DFT results

GGA-PBEsol predicts that randomly distributed substitutional C on Si sites in tungsten silicide (I4/mmm, no. 139) (3.2 defects per 100 lattice sites, i.e. 5% of the Si sublattice) (remark: many defects may have changed form on relaxing) has a density of states at the Fermi level of 0.15 states/(eV atom).

r²SCAN predicts that an isolated [10-10] wire in vacuum, 1.15 nm in diameter, of elemental ruthenium (P63/mmc, no. 194) (36 atoms per unit cell) (remark: magnetic here, unlike the bulk, perhaps spuriously; functionals differ widely on its moments) has a density of states at the Fermi level of 1.13 states/(eV atom).